zinc-blende GaP [F-43m], (110) surface, 3.8 Å film by PBE+D3(BJ) → electron affinity 3.7 eV; vs observed: electron affinity = 3.45 eV (single crystal, (110) face, cleaved surface, approximate preliminary value, photoemission)
PtPdS4, ultrathin sheet by rev-vdW-DF2 → ionization potential 6.4 eV
2H-WS2 [P63/mmc], neutral W vacancy, 24-atom cell, S-rich by r²SCAN (remark: doubtful: it includes the strain energy of another functional's geometry) → E_f 3.8 eV
InAl3AsPSb2 [Pmm2] by PBE → bulk modulus B0 56 GPa
monoclinic InGaO3, (001) face, 5.9 Å film by PBE → electron affinity 5.9 eV
SrPd2As2 [P4/nmm] by PBE → cell length a 4.487 Å, c lattice constant 10.17 Å, volumetric mass density 7.306 g/cm3, avg. NN distance rNN 2.719 Å, minimum atomic pair distance r_min 2.521 Å
ordered LaIn0.5Ga5.5 [Cm] by LDA (remark: doubtful: it includes the strain energy of another functional's geometry) → ΔEf -0.4 eV per atom
BiSbSe3 [R3m], ultrathin sheet, 1 layer by rev-vdW-DF2 → ΔEf -0.3 eV per atom
ZrN [P63/mmc], P substituting for N, 25% P by LDA → near-Fermi-level density of states (DOS, window half-width ≈ 0.4 eV) 0.441 states/eV per atom
Ge3Si3N8 [Pm], Bi substituting for Ge (site 3 of 3), 1 in 6 by WC (remark: doubtful: the moment doesn't fit the electron count, so bands are partly filled on this k-mesh) → total magnetization of the cell 0.880 μ_B, maximum spin magnetic moment on a single atom 0.222 μ_B
Hf4Zr2C5N [Pm] by PBEsol → theoretical E_gap 0.0 eV
HfZrSe4 [C2/m], sheet, 2 layers by PBEsol → electron affinity 5.2 eV
HfSiC2 [P3m1], point defect P_C (next to 1 Si), 1 in 16 by r²SCAN → total magnetization of the cell 0.998 μ_B, maximum spin magnetic moment on a single atom 0.141 μ_B
LiCa2Tl [Fm-3m], Mg substituting for Tl, 1 in 8 by PET-MAD-S 1.6 (machine-learned potential) → ΔE_sub 1.3 eV
orthorhombic PdSi, (010) face, 6.9 Å film by LDA → near-Fermi-level density of states (DOS, window half-width ≈ 0.2 eV) 0.370 states/eV per atom
LiAgIn2Te4 [I-4], point defect Na_Li, 1 in 4 by PBE+D3 (remark: doubtful: it includes the strain energy of another functional's geometry) → ΔE_sub 0.4 eV
ordered MoS0.75Te1.25 [Pm], point defect Br_S (site 3 of 3), 1 in 6 by rev-vdW-DF2 → ΔE_sub 1.3 eV
NbSiAs [P4/nmm], (100) face, 7.0 Å film by PBEsol → near-Fermi-level density of states (DOS, window half-width ≈ 0.2 eV) 0.600 states/eV per atom
Hf3Se5S, sheet by PBE → ΔEf -1.4 eV per atom
WGeSi [I4mm], (110) face, 4.6 Å film by PBEsol → work function Φ 4.6 eV
GeSiO4 [Pmn21], (100) surface, 6.9 Å film by PBEsol → ionization potential 6.8 eV
GaB3P4 [P-43m] by WC → calculated Vickers hardness (empirical relation) 16.32 GPa, polycrystalline longitudinal sound velocity 9.089 km/s, transverse elastic wave velocity in the polycrystal 5.612 km/s, Debye temperature (elastic) 770.7 K
HfSiO4 [P-421m], (100) surface, 9.0 Å film by r²SCAN → electron affinity 2.5 eV
ordered Mg0.5Cd0.5Se [P3m1], point defect P_Se (next to 1 Cd and 3 Mg), 5.56% P by PBE (remark: doubtful) → total magnetization of the cell 0.497 μ_B, maximum spin magnetic moment on a single atom 0.097 μ_B
ordered Hf0.5Ti0.5O2 [P2_1], point defect Nb_Ti, 25% Nb by PBEsol → total magnetization of the cell 1 μ_B, maximum spin magnetic moment on a single atom 0.244 μ_B
BiSbSe2Te, ultrathin sheet by HSE06@PBE → electron affinity 4.5 eV
1T-CrTe2 [P-3m1] by SevenNet-l3i5 (machine-learned potential) (remark: doubtful: it includes the strain energy of another functional's geometry) → ΔEf -0.2 eV per atom
ordered MoS0.5Te1.5 [P3m1], neutral point defect H_i, 24-atom cell by rev-vdW-DF2 → largest displacement magnitude among host-lattice atoms 0.076 Å
Cu6BrF2I3 [P31m] by PBEsol → volumetric mass density 5.804 g/cm3, avg. NN distance rNN 2.265 Å, cell length a 6.889 Å, c lattice constant 6.125 Å, average distance from Br to its 4 nearest neighbors 2.452 Å, average distance from F to its 4 nearest neighbors 2.207 Å
Fe2PtNi9 [Cmmm] by MACE-MPA-0 (machine-learned potential) → ΔEf -0.1 eV per atom
wurtzite AlN, point defect Ge_Al, under -0.5% of biaxial strain in the (0001) plane, 1 in 18 by PBEsol → cell length a 3.098 Å, c lattice constant 5.053 Å, mean dopant-site bond length (CN = 4) 1.996 Å, relative change in volume per atom 1.101 %
wurtzite AlP by PBE → ΔEf -0.6 eV per atom; vs observed: AlP (F-43m): formation enthalpy = -39.3 kcal/mol (298 K)